Task: estimate the HSE06 result for Fr2ZrAs2 [Pn-3m].
Answer: calculated energy gap 0.7 eV

Task: estimate the r2SCANh result for La1 Na1 S4 [P4/nbm].
Answer: calculated energy gap 2.2 eV

Q: What does r2SCANh give for TlBa4Cu3O8 [I4/mmm]?
A: The net magnetization is 0.0 μ_B/atom.

Task: estimate the r2SCAN+U result for B2 Ni1 O4 [C2/c].
Answer: density 4.46 g/cm^3 and energy relative to competing phases -4 meV/atom